DD-PBE0 on HSE06 geometries predicts that a pair made of substitutional N on the O site and the H interstitial in monoclinic HfO2 (space group No. 14) (charge +1, spin 1/2, on the O site with 3 Hf at a mean 2.08 Å, about C1 symmetry, nucleus: O with 3 Hf at 2.05 to 2.16 Å, 2.5 Å from the atom with the most spin) (remark: this charge is never the stable one) has a ¹⁷O isotropic hyperfine coupling constant of -21.3 MHz, a ¹⁷O dipolar hyperfine coupling T (A∥ = a_iso + 2T) of -17.7 MHz and a site spin magnetisation (Voronoi-cell integration) of 0.104 electrons. HSE06 hybrid DFT gives a pair made of an O interstitial and an O interstitial in α-quartz SiO2 (charge 0, spin 1, about C1 symmetry, nucleus: O with 2 Si at 1.61 to 1.62 Å, 3.2 Å from the atom with the most spin) a ¹⁷O isotropic hyperfine coupling constant of -1.22 MHz, a ¹⁷O dipolar hyperfine coupling T (A∥ = a_iso + 2T) of -0.97 MHz, a ¹⁷O NQCC of -5.59 MHz, an electric field gradient asymmetry parameter of 0.19, a site spin magnetisation (Voronoi-cell integration) of 0.007 electrons and a PAW-sphere p spin population of the atom of 0.006 electrons.